{"compound": "Li3La8CuNb4O24", "space_group": "P-1", "method": "DFT (r2SCAN)", "ΔE_f [eV per atom]": -3.2}
{"compound": "Hf5Sn4", "space_group": "P63/mcm", "method": "DFT (r2SCAN)", "ΔE_f [eV per atom]": -0.4}
{"compound": "Li2GaBS4", "space_group": "Pc", "method": "hybrid DFT (HSE06)", "ΔE_f [eV per atom]": -1.0}
{"compound": "kesterite Cu2BeSnSe4", "method": "hybrid DFT (HSE06)", "ΔE_f [eV per atom]": -0.5}
{"compound": "Ca5MgO6", "space_group": "P-3m1", "method": "DFT (r2SCAN)", "ΔE_f [eV per atom]": -3.1}
{"compound": "ScTe3", "space_group": "P21/m", "method": "vdW-DF-cx", "ΔE_f [eV per atom]": -0.7}
{"compound": "NaCl-type hafnium monoxide", "method": "DFT (r2SCAN)", "ΔE_f [eV per atom]": -2.1}
{"compound": "Sr5Ca2Mg4O5N4", "space_group": "R3m", "method": "DFT (r2SCAN)", "ΔE_f [eV per atom]": -2.0}